formula; system; method; remark; result
amorphous HfO2 surface bearing 6.7 OH groups per nm²; "reaction [C2H2N3]* + Hf(NMe2)4 → NMe2* + [C2H2N3]Hf(NMe2)3* (Hf(NMe2)4 = tetrakis(dimethylamido)hafnium) at a full inhibitor layer of 1,2,4-triazole (bound by triazole + OH* → C2H2N3* + H2O; 4.2 per nm²), 1.19 nm² cell"; optB88-vdW//r2SCAN+rVV10; "not checked against measurements; an unconfirmed saddle; one patch of a glass that a learned potential made"; "transition-state energy referenced to the reactants at infinite separation -0.31 eV; transition-state energy relative to the adsorbed state 1.18 eV"
amorphous Al2O3 surface bearing 7.2 OH groups per nm²; "reaction O-H* + MoCl5 → O-MoCl4* + HCl at a full inhibitor layer of (dimethylamino)trimethylsilane (bound by SiMe3(NMe2) + H* → SiC3H9* + C2H7N; 2.7 per nm²), 1.11 nm² cell"; r2SCAN+rVV10; "not checked against measurements; one patch of a glass that a learned potential made; the slab has a lower form"; "transition-state energy referenced to the reactants at infinite separation 0.52 eV; transition-state energy relative to the adsorbed state 1.19 eV; change in transition-state energy due to the inhibitor (inhibited − uninhibited, most favorable site on each) 1.83 eV; E(adsorbed products) − E(separated reactants) 0.14 eV; E(separated products) − E(separated reactants) -0.26 eV"
clean W(110); "reaction Si2Cl6 → Si(SiCl3)Cl2* + Cl* at a full inhibitor layer of aniline (bound by aniline → C6H6N* + ½ H2; 2.0 per nm²), 1.48 nm² cell"; r2SCAN+rVV10; "not checked against measurements; from a constrained structure, not a true saddle; other bonds change too"; "transition-state energy referenced to the reactants at infinite separation -2.34 eV; transition-state energy relative to the adsorbed state 0.08 eV; change in transition-state energy due to the inhibitor (inhibited − uninhibited, most favorable site on each) -1.60 eV"
model SiOCH: methylated a-SiO2, 2.8 Si-CH3 nm⁻², 1.4 OH nm⁻²; "reaction O-[C3H9Si]* + SiH2I2 → O-SiH2I* + [C3H9Si]I at a full inhibitor layer of (dimethylamino)trimethylsilane (bound by SiMe3(NMe2) + H* → SiC3H9* + C2H7N; 0.7 per nm²), 1.45 nm² cell"; HSE06-D3(BJ)//r2SCAN+rVV10; "not checked against measurements; one patch of a glass that a learned potential made; the slab may have a lower form"; "transition-state energy referenced to the reactants at infinite separation 1.63 eV; transition-state energy relative to the adsorbed state 2.42 eV; E(adsorbed products) − E(separated reactants) -0.57 eV; E(separated products) − E(separated reactants) 0.03 eV"